| Crystal | Symmetry | System | Functional | Remark | Result |
|---|---|---|---|---|---|
| trigonal YScAu2Si2 | P3m1, #156 | under an applied pressure of 4 GPa | r2SCAN | - | density of states N(E) averaged over approximately EF ± 0.2 eV 0.446 states/eV per atom |
| tetragonal CaZn2Si2 | I4/mmm, #139 | - | HSE06 | doubtful: it includes the strain energy of another functional's geometry | formation enthalpy -0.28 eV/atom |
| triclinic C12H12N2Te2 | P-1, #2 | under an applied pressure of 6 GPa | HISS | - | calculated minimum vertical band gap 2.014 eV; reciprocal of the direction-averaged inverse hole effective mass 0.776 mₑ |
| rhombohedral KAl2TaO6 | R-3, #148 | - | SCAN | doubtful: it includes the strain energy of another functional's geometry | formation enthalpy -2.90 eV/atom |
| monoclinic Sb2Te3 (antimony telluride) | P21/m, #11 | - | r²SCANh | - | median of the optical transition energies 2.010 eV |
| GaAl5P4As2 | Cm | - | LDA | - | formation enthalpy -0.55 eV/atom |
| tetragonal CaPbTe2 | P4/mmm, #123 | - | PBEsol | - | formation enthalpy -1.01 eV/atom |
| rhombohedral TiZr2Rh4Zn | R-3m, #166 | - | TM | doubtful: it includes the strain energy of another functional's geometry | formation enthalpy -0.73 eV/atom |
| monoclinic Ni2AgCu5 | C2/m, #12 | (010) in-plane biaxial strain of -1% | PET-OMat-S (machine-learned potential) | - | energy difference ΔE with respect to the unstrained lattice 1.884 meV per atom; mean in-plane stress σ∥ (positive = tensile) -2.474 GPa |
| triclinic Sc2Si4O11 | P-1, #2 | +1.6% [100] uniaxial strain, lateral dimensions fixed | r²SCAN+D3(BJ) | - | calculated energy gap 4.77 eV |
| orthorhombic Ti5P6 | Cmmm, #65 | - | r2SCAN | - | crystal density 4.047 g cm⁻³; mean nearest-neighbour distance 2.410 Å; length of lattice vector a 3.410 Å; lattice parameter b 29.98 Å; c-axis lattice parameter 3.413 Å; average first-shell bond length around the P site 2.422 Å |
| trigonal MoTa3Co7Cu | P3m1, #156 | - | PET-OMat-S (machine-learned potential) | - | isotropic shear modulus μ (Hill approximation) 87.77 GPa; aggregate Young's modulus Y (VRH) 231.1 GPa; C11 358.0 GPa; C12 137.7 GPa; C13 138.1 GPa; C33 348.0 GPa |
| tetragonal Ca2GdIn9 | I4/mmm, #139 | - | SevenNet-l3i5 (machine-learned potential) | - | lowest ω_opt(Γ) (< 0 if imaginary) 13.54 cm⁻¹ |
| monoclinic Hg2PbBi5 | Cm, #8 | (010) in-plane biaxial strain of +2.4% | PBEsol | - | average volume per atom 29.6 Å³/atom |
| orthorhombic InGa5Al2P2As6 | Fmm2, #42 | (001) in-plane biaxial strain of -1.5% | PBEsol | - | calculated minimum vertical band gap 0.807 eV |
| orthorhombic LaCoSi2 | Cmcm, #63 | - | r2SCAN | doubtful | average volume per atom 18.0 Å³/atom |
| orthorhombic Hg2Sn2STe3 | Pmmm, #47 | - | MS2 | - | density of states N(E) averaged over approximately EF ± 0.2 eV 0.363 states/eV per atom |
| tetragonal Rb2CaMgSb2 | P-4m2, #115 | uniaxial strain ∥ [001]: +1% | r2SCAN | doubtful | reciprocal of the direction-averaged inverse hole effective mass 0.880 mₑ |
| monoclinic YInTa2O8 | P2, #3 | - | r2SCAN | - | formation enthalpy -3.11 eV/atom |
| rhombohedral barium bismuthate | R-3, #148 | sheared by +1.2% between the [0001] and [11-20] axes | r2SCAN | doubtful: the cells may differ in a second way, such as a distortion that only some of them made, so their differences needn't come from the stated change | calculated minimum vertical band gap 1.246 eV |
| monoclinic Ag2PdAu9 | C2/m, #12 | - | HSE06 | - | calculated energy gap 0.00 eV |
| V3Pd2Pt | P4/mmm | +1.6% uniaxial strain along [110] | LDA | - | density of states N(E) averaged over approximately EF ± 0.2 eV 0.898 states/eV per atom |
| Y6MoO12 | R-3 | - | GW (G0W0@HSE06) | - | calculated minimum vertical band gap 4.651 eV |
| triclinic C14H14N4S6 | P-1, #2 | - | r²SCAN+D3(BJ) | - | calculated energy gap 0.43 eV |
| orthorhombic CH4N2Se | P21212, #18 | - | r²SCAN+D3(BJ) | - | electron band mass 1.21 mₑ |
| orthorhombic MnGa2SbO8 | Cmmm, #65 | under an applied pressure of 20 GPa | r2SCAN | - | average volume per atom 9.4 Å³/atom |
| 1T-Lu2CCl2 | - | - | mBEEF | - | electron band mass 0.48 mₑ |
| trigonal Ti3Co4Ag | P3m1, #156 | - | PET-OMat-S (machine-learned potential) | - | formation enthalpy 0.15 eV/atom |
| rhombohedral TlRhSe2 | R-3m, #166 | - | LDA | - | lowest ω_opt(Γ) (< 0 if imaginary) 40.50 cm⁻¹ |
| rhombohedral Na2InBiI6 | R3, #146 | (0001) in-plane biaxial strain of -0.5% | GLLB-SC | - | reciprocal of the direction-averaged inverse hole effective mass 0.494 mₑ |
| orthorhombic VNiAs | Pnma, #62 | uniaxial strain ∥ [100]: +1% | PBEsol | - | density of states N(E) averaged over approximately EF ± 0.4 eV 0.868 states/eV per atom; energy difference ΔE with respect to the unstrained lattice 0.483 meV per atom; axial stress under uniaxial loading (tensile positive) 1.444 GPa |
| trigonal MoMnGaC | P-3m1, #164 | - | PBEsol | - | shear sound speed (polycrystalline) 3.529 km s⁻¹; Debye characteristic temperature from elastic data 512.0 K |